Simulation summary

| formula | space group | system | theory | remark | E_vac − E_CBM [eV] |
|---|---|---|---|---|---|
| CuAlF6 | R-3, No. 148 | (11-20) face, film 4.8 angstroms in thickness | vdW-DF2 | - | 9.59 |
| cubic Mg2Si | - | (111) face, film 7.3 angstroms in thickness | HSE06@PBE | - | 2.47 |
| ScSbSe2Te | Cm, No. 8 | sheet, number of layers: 1 | DFT-LDA | doubtful | 4.18 |
| TiSn4S9Se | Cm, No. 8 | sheet, number of layers: 1 | HSE06+D3(BJ) | - | 5.53 |
| TlInF3 | C2/m, No. 12 | (110) face, film 12.5 angstroms in thickness | DFT (r2SCAN) | - | 3.21 |
| Cs4KH5 | R-3m, No. 166 | (11-20) face, film 6.5 angstroms in thickness | DFT (r2SCAN) | - | 0.72 |
| NiO2 | P63mc, No. 186 | sheet, 4-layer stack | rVV10 | - | 7.25 |
| Rb2MgCdF6 | Fm-3m | (110) surface, 11.9 Å film | BLYP+D3(BJ) | - | 3.61 |
| LiBa2AlS4 | P21/m, No. 11 | (100) face, film 13.7 angstroms in thickness | DFT (r2SCAN) | - | 3.08 |
| MgZn2SSe2 | P3m1, No. 156 | (11-20) face, film 8.0 angstroms in thickness | hybrid DFT (HSE06) | - | 3.28 |
| Mg2CdZn2Se5 | Imm2 | (100) surface, 8.2 Å film | HISS | - | 3.42 |
| K2CaSn2S4 | C2/m, No. 12 | (100) face, film 13.0 angstroms in thickness | TM | - | 2.86 |
| Sr2CaBN3 | P4/mmm, No. 123 | (110) face, film 5.2 angstroms in thickness | rev-vdW-DF2 | - | 1.93 |
| InGaS2Se | Cm, No. 8 | (010) face, film 3.8 angstroms in thickness | DFT-LDA | - | 4.00 |
| Cd2ZnSeTe2 | Cmc21, No. 36 | (100) face, film 19.8 angstroms in thickness | DFT (r2SCAN) | - | 3.94 |
| Cs2LiSb | Cmcm, No. 63 | (010) face, film 8.7 angstroms in thickness | DFT (PBEsol) | - | 1.16 |
| SnGeTe2 | Cm, No. 8 | (010) face, film 10.7 angstroms in thickness | HISS | - | 4.12 |
| Ga4Te2SeS | - | neutral V(Ga) center (site 5 of 8) in a sheet, 32-atom supercell | r2SCAN+D3(BJ) | doubtful | 5.40 |
| ZnPbF6 | R-3, No. 148 | (10-10) face, film 7.6 angstroms in thickness | DFT (PBEsol) | - | 7.80 |
| alpha-OsP4 | P21/c | (010) surface, 9.3 Å film | MVS | - | 5.13 |
| YBiO2I2 | P4mm, No. 99 | sheet, 3-layer stack | DFT-LDA | doubtful | 5.07 |
| LaO2 | Amm2, No. 38 | (010) face, film 3.7 angstroms in thickness | DFT (r2SCAN) | - | 0.88 |
| CdAt2 | R-3m, No. 166 | sheet, number of layers: 1 | rVV10 | - | 4.14 |
| HfPtS3Se | Pm, No. 6 | sheet, number of layers: 1 | rVV10 | doubtful | 5.41 |
| AuGaS2 | Cc, No. 9 | (010) face, film 16.8 angstroms in thickness | HISS | - | 3.88 |
| CdC4N2H4Cl2 | C2/m, No. 12 | (100) face, film 17.3 angstroms in thickness | DFT (PBEsol) | - | 4.09 |
| Zn2CdTe3 | Cmc21, No. 36 | (100) face, film 13.1 angstroms in thickness | DFT (PBEsol) | - | 3.63 |
| Pb4SnSe2Te3 | I4mm, No. 107 | (100) face, film 4.4 angstroms in thickness | HSEsol | - | 3.35 |
| Y2CF2 | - | (11-20) film, ~7 Å thick, indexed on the ordered crystal's axes, outermost Y replaced by Bi | DFT (PBEsol) | - | 2.86 |
| LaInOSe2 | Aem2, No. 39 | (110) face, film 10.6 angstroms in thickness | HISS | - | 3.45 |
| SnBiSe3 | P21/m, No. 11 | (010) face, film 4.0 angstroms in thickness | DFT (PBEsol) | - | 4.59 |
| AsP | C2/m | sheet, 1 layer | mBEEF | - | 3.99 |